Calculated properties

With r2SCAN, we obtain for CaAuInGa (space group C2/m, #12) a size of the In NMR quadrupolar coupling C$_Q$ of 114 MHz, an In NQR frequency ν$_{NQR}$ (highest line) of 18.9 MHz, a Ga-site V$_{zz}$ of 3.25 ×10²¹ V/m², an electric field gradient asymmetry η at the gallium nucleus of 0.25, a size of the Ga NMR quadrupolar coupling C$_Q$ of 13.4 MHz and a Ga NQR frequency ν$_{NQR}$ (highest line) of 6.78 MHz.

Calculations on CsGaGeO$_4$ (space group P6$_3$, #173) with r2SCAN yield a size of the Ga NMR quadrupolar coupling C$_Q$ of 6.74 MHz, a Ga NQR frequency ν$_{NQR}$ (highest line) of 3.37 MHz, a Ge-site V$_{zz}$ of 0.88 ×10²¹ V/m², an electric field gradient asymmetry η at the germanium nucleus of 0.00, a size of the Ge NMR quadrupolar coupling C$_Q$ of 4.17 MHz and a Ge NQR frequency ν$_{NQR}$ (highest line) of 0.695 MHz.

Calculations on C$_{16}$H$_{16}$ClNO$_3$ (space group P2$_1$, #4) with r²SCAN+rVV10 yield a size of the Cl NMR quadrupolar coupling C$_Q$ of 68.0 MHz and a Cl NQR frequency ν$_{NQR}$ (highest line) of 34.1 MHz.

Calculations on Ba2AsBr (space group R-3m) with r²SCAN+rVV10 yield a size of the As NMR quadrupolar coupling C$_Q$ of 24.5 MHz, an As NQR frequency ν$_{NQR}$ (highest line) of 12.2 MHz, a Br-site V$_{zz}$ of -2.52 ×10²¹ V/m², an electric field gradient asymmetry η at the bromine nucleus of 0.00, a size of the Br NMR quadrupolar coupling C$_Q$ of 18.8 MHz and a Br NQR frequency ν$_{NQR}$ (highest line) of 9.39 MHz.

Calculations on Rb$_2$LiAlSb$_2$ (space group Ibam, #72) with r²SCAN+rVV10 yield a size of the Li NMR quadrupolar coupling C$_Q$ of 0.082 MHz, a Li NQR frequency ν$_{NQR}$ (highest line) of 0.043 MHz, an Al-site V$_{zz}$ of 0.33 ×10²¹ V/m², an electric field gradient asymmetry η at the aluminum nucleus of 0.03, a size of the Al NMR quadrupolar coupling C$_Q$ of 1.17 MHz and an Al NQR frequency ν$_{NQR}$ (highest line) of 0.350 MHz.

Calculations on Al$_2$BiSb (space group I-42d, #122) with r²SCAN+rVV10 yield a size of the Bi NMR quadrupolar coupling C$_Q$ of 4.32 MHz, a Bi NQR frequency ν$_{NQR}$ (highest line) of 0.720 MHz, a Sb-site V$_{zz}$ of 0.28 ×10²¹ V/m², an electric field gradient asymmetry η at the antimony nucleus of 0.00, a size of the Sb NMR quadrupolar coupling C$_Q$ of 3.69 MHz and a Sb NQR frequency ν$_{NQR}$ (highest line) of 1.11 MHz.

With r²SCAN+rVV10, we obtain for C$_4$H$_{12}$CuN$_2$O$_4$ (space group P2$_1$/c, #14) a size of the Cu NMR quadrupolar coupling C$_Q$ of 30.9 MHz and a Cu NQR frequency ν$_{NQR}$ (highest line) of 16.6 MHz.

With r2SCAN, we obtain for Hf$_3$NbGa$_2$ (space group Cmmm, #65) a size of the Ga NMR quadrupolar coupling C$_Q$ of 7.45 MHz and a Ga NQR frequency ν$_{NQR}$ (highest line) of 3.73 MHz.

With r2SCAN, we obtain for LaGdCu$_2$O$_2$S$_2$ (space group P4mm, #99) a size of the Gd NMR quadrupolar coupling C$_Q$ of 453 MHz, a Gd NQR frequency ν$_{NQR}$ (highest line) of 227 MHz, a Cu-site V$_{zz}$ of -0.93 ×10²¹ V/m², an electric field gradient asymmetry η at the copper nucleus of 0.04, a size of the Cu NMR quadrupolar coupling C$_Q$ of 4.93 MHz and a Cu NQR frequency ν$_{NQR}$ (highest line) of 2.47 MHz.

With r2SCAN, we obtain for Cu3Au-type MnZn$_3$ a size of the Zn NMR quadrupolar coupling C$_Q$ of 9.47 MHz and a Zn NQR frequency ν$_{NQR}$ (highest line) of 2.84 MHz.

With r2SCAN, we obtain for Cu$_6$Zn$_8$Ge (space group R-3, #148) a size of the Ge NMR quadrupolar coupling C$_Q$ of 67.8 MHz and a Ge NQR frequency ν$_{NQR}$ (highest line) of 11.3 MHz.

With r²SCAN+U+rVV10, we obtain for MnAl$_2$I$_8$ (space group C2/m, #12) a size of the Al NMR quadrupolar coupling C$_Q$ of 3.64 MHz and an Al NQR frequency ν$_{NQR}$ (highest line) of 1.01 MHz.

Calculations on ZnTiV(PO4)3 (space group Cc) with r²SCAN+U yield a size of the Ti NMR quadrupolar coupling C$_Q$ of 2.91 MHz, a Ti NQR frequency ν$_{NQR}$ (highest line) of 0.602 MHz, a V-site V$_{zz}$ of -6.91 ×10²¹ V/m², an electric field gradient asymmetry η at the vanadium nucleus of 0.97, a size of the V NMR quadrupolar coupling C$_Q$ of 8.69 MHz and a V NQR frequency ν$_{NQR}$ (highest line) of 1.67 MHz.

Calculations on CoCrN$_2$ (space group I-42d, #122) with r2SCAN yield a size of the Cr NMR quadrupolar coupling C$_Q$ of 5.27 MHz, a Cr NQR frequency ν$_{NQR}$ (highest line) of 2.64 MHz, a N-site V$_{zz}$ of -0.33 ×10²¹ V/m², an electric field gradient asymmetry η at the nitrogen nucleus of 0.46, a size of the N NMR quadrupolar coupling C$_Q$ of 0.161 MHz and a N NQR frequency ν$_{NQR}$ (highest line) of 0.139 MHz.

With r²SCAN+rVV10, we obtain for C$_{10}$H$_{11}$ClN$_2$OS (space group P-1, #2) a size of the S NMR quadrupolar coupling C$_Q$ of 34.5 MHz, a S NQR frequency ν$_{NQR}$ (highest line) of 18.9 MHz, a Cl-site V$_{zz}$ of 34.8 ×10²¹ V/m², an electric field gradient asymmetry η at the chlorine nucleus of 0.02, a size of the Cl NMR quadrupolar coupling C$_Q$ of 68.7 MHz and a Cl NQR frequency ν$_{NQR}$ (highest line) of 34.4 MHz.

Calculations on Sr$_2$NpMoO$_6$ (space group P2$_1$/c, #14) with r²SCAN+U yield a size of the Mo NMR quadrupolar coupling C$_Q$ of 0.272 MHz and a Mo NQR frequency ν$_{NQR}$ (highest line) of 0.074 MHz.

With r²SCAN+rVV10, we obtain for CsGdCdS$_3$ (space group Cmcm, #63) a size of the Gd NMR quadrupolar coupling C$_Q$ of 241 MHz, a Gd NQR frequency ν$_{NQR}$ (highest line) of 133 MHz, a Cd-site V$_{zz}$ of -8.95 ×10²¹ V/m² and an electric field gradient asymmetry η at the cadmium nucleus of 0.12.

With r2SCAN, we obtain for ZnBeSe$_2$ (space group Pmn2$_1$, #31) a size of the Be NMR quadrupolar coupling C$_Q$ of 0.067 MHz and a Be NQR frequency ν$_{NQR}$ (highest line) of 0.035 MHz.

Calculations on Sr$_2$Cu$_2$CoO$_2$S$_2$ (space group I4/mmm, #139) with r2SCAN yield a size of the S NMR quadrupolar coupling C$_Q$ of 1.50 MHz and a S NQR frequency ν$_{NQR}$ (highest line) of 0.859 MHz.

Calculations on KScSnBr$_6$ (space group P-31c, #163) with r²SCAN+rVV10 yield a size of the Br NMR quadrupolar coupling C$_Q$ of 101 MHz and a Br NQR frequency ν$_{NQR}$ (highest line) of 51.4 MHz.

Calculations on LaTiSn$_3$ (space group P6$_3$/mmc, #194) with r2SCAN yield a size of the Ti NMR quadrupolar coupling C$_Q$ of 21.8 MHz, a Ti NQR frequency ν$_{NQR}$ (highest line) of 4.68 MHz, a Sn-site V$_{zz}$ of 5.61 ×10²¹ V/m² and an electric field gradient asymmetry η at the tin nucleus of 0.91.

Calculations on LaPdAuGa2 (space group P4/nmm) with r2SCAN yield a size of the Pd NMR quadrupolar coupling C$_Q$ of 87.2 MHz and a Pd NQR frequency ν$_{NQR}$ (highest line) of 26.2 MHz.

Calculations on Cs2VIBr5 (space group I4mm) with r²SCAN+U+rVV10 yield a size of the V NMR quadrupolar coupling C$_Q$ of 10.7 MHz, a V NQR frequency ν$_{NQR}$ (highest line) of 2.29 MHz, an I-site V$_{zz}$ of 42.5 ×10²¹ V/m², an electric field gradient asymmetry η at the iodine nucleus of 0.21, a size of the I NMR quadrupolar coupling C$_Q$ of 707 MHz and an I NQR frequency ν$_{NQR}$ (highest line) of 210 MHz.

Calculations on Sr3AuAl3Ge2 (space group P-62m) with r2SCAN yield a size of the Al NMR quadrupolar coupling C$_Q$ of 4.49 MHz, an Al NQR frequency ν$_{NQR}$ (highest line) of 1.32 MHz, a Ge-site V$_{zz}$ of -17.7 ×10²¹ V/m², an electric field gradient asymmetry η at the germanium nucleus of 0.00, a size of the Ge NMR quadrupolar coupling C$_Q$ of 84.0 MHz and a Ge NQR frequency ν$_{NQR}$ (highest line) of 14.0 MHz.

With r2SCAN, we obtain for YRh2PdB (space group P4/mmm) a size of the Pd NMR quadrupolar coupling C$_Q$ of 85.5 MHz, a Pd NQR frequency ν$_{NQR}$ (highest line) of 25.7 MHz, a B-site V$_{zz}$ of 0.40 ×10²¹ V/m², an electric field gradient asymmetry η at the boron nucleus of 0.00, a size of the B NMR quadrupolar coupling C$_Q$ of 0.397 MHz and a B NQR frequency ν$_{NQR}$ (highest line) of 0.199 MHz.

With r²SCAN+rVV10, we obtain for Ba3La3ScTe8 (space group R-3m) a size of the La NMR quadrupolar coupling C$_Q$ of 10.3 MHz, a La NQR frequency ν$_{NQR}$ (highest line) of 2.16 MHz, a Sc-site V$_{zz}$ of -0.23 ×10²¹ V/m², an electric field gradient asymmetry η at the scandium nucleus of 0.00, a size of the Sc NMR quadrupolar coupling C$_Q$ of 1.22 MHz and a Sc NQR frequency ν$_{NQR}$ (highest line) of 0.262 MHz.

With r2SCAN, we obtain for Y$_2$NiSb (space group Pnma, #62) a size of the Sb NMR quadrupolar coupling C$_Q$ of 79.7 MHz and a Sb NQR frequency ν$_{NQR}$ (highest line) of 22.9 MHz.

Calculations on La$_2$Pt$_6$Al (space group P-3m1, #164) with r2SCAN yield a size of the Al NMR quadrupolar coupling C$_Q$ of 9.07 MHz and an Al NQR frequency ν$_{NQR}$ (highest line) of 2.72 MHz.

With r2SCAN, we obtain for MgMnP (space group Pnma) a size of the Mn NMR quadrupolar coupling C$_Q$ of 15.8 MHz, a Mn NQR frequency ν$_{NQR}$ (highest line) of 4.60 MHz, a P-site V$_{zz}$ of 1.66 ×10²¹ V/m² and an electric field gradient asymmetry η at the phosphorus nucleus of 0.11.

Calculations on Sc$_6$MgZr (space group P4/mmm, #123) with r2SCAN yield a size of the Zr NMR quadrupolar coupling C$_Q$ of 6.93 MHz and a Zr NQR frequency ν$_{NQR}$ (highest line) of 2.08 MHz.

Calculations on GdMgIn (space group P-62m) with r2SCAN yield a size of the Mg NMR quadrupolar coupling C$_Q$ of 1.18 MHz and a Mg NQR frequency ν$_{NQR}$ (highest line) of 0.316 MHz.

Calculations on NaMnFe$_2$(PO$_4$)$_3$ (space group C2/c, #15) with r²SCAN+U yield a size of the Mn NMR quadrupolar coupling C$_Q$ of 23.5 MHz, a Mn NQR frequency ν$_{NQR}$ (highest line) of 6.41 MHz, a Fe-site V$_{zz}$ of 2.43 ×10²¹ V/m² and an electric field gradient asymmetry η at the iron nucleus of 0.25.